First-principles data

Crystal  Symmetry  System  Functional  Result
cubic palladium diselenide (010) surface  -  6.3 Å thick  GGA-PBE  avg. NN distance rNN 2.489 angstrom; film thickness t from the outermost nuclear positions 4.838 angstrom; shortest nearest-neighbor distance 2.458 angstrom
ordered Cd₀.₅Hg₀.₅I₂  P4̄m2, no. 115  neutral Cd-site vacancy, cell size N_atoms = 24  HSE06@PBE  calculated HOMO-LUMO energy gap ΔEHL 1.473 eV